First-principles data

cinnabar (HgS) / Boltzmann transport at a constant relaxation time (r²SCAN's bands fitted to HSE06's, with spin-orbit coupling) / power factor S²σ at optimal electron doping at 600 K for a relaxation time of 10 fs: 9.2 μW/(cm K²) / n-type PF_max (best axis, 600 K, τ = 10 fs): 11.4 μW/(cm K²) / p-type PF_max (600 K, τ = 10 fs): 30.1 μW/(cm K²) / (S²σ)_max for hole doping along the highest-PF axis (CRTA, τ = 10 fs, T = 600 K): 38.2 μW/(cm K²) / m*_cond (p = 10²¹ cm⁻³, T = 600 K): 1.59 m_e / thermopower at 600 K for hole doping of 10²¹ cm⁻³ within the constant scattering time approximation: 127.8 uV/K